We ran DFT-PBEsol on the band of the antisymmetric C-H stretch of CH3 bonded to Ga (4 modes per cell) at the reacting site after the step O-H* + GaMe3 → O-GaMe2* + CH4 on alpha-cristobalite SiO2 (101) surface carrying 4.9 × 10¹⁴ single silanols/cm² (A_cell = 1.6 nm²) (remark: not checked against measurements; the product may have lower forms) and found that its IR intensity per cell with the field normal to the surface is 5.4 km/mol.
When the band of the antisymmetric C-H stretch of CH3 bonded to Si (6 modes per cell) at the reacting site after the step O-H* + SiMe3(NMe2) → O-SiMe3* + HNMe2 on (2×1)-reconstructed Si(100) surface with each dimer capped by one OH and one H and all OH on the same side of the row (A_cell = 1.2 nm²) is calculated with DFT-PBEsol (remark: not checked against measurements; the product may have lower forms; rough, from few k-points), the in-plane IR intensity per cell (x + y) is 22 km/mol.
We ran rev-vdW-DF2 on the band of the rock of NH2 bonded to two Si (one mode per cell) at the reacting site after the step N-MoCl4* + NH3 → N-MoCl3(NH2)* + HCl (earlier: MoCl5 binds at N-H and loses Cl as HCl; one surface proton had also moved) on β-Si3N4(0001) with 6.0 NH2 and 6.0 NH per nm² (1.5 nm² cell) (remark: not checked against measurements; the product may have lower forms; less sure, as it couples to atoms that were held) and found that its IR intensity per cell with the field normal to the surface is 2.4 km/mol.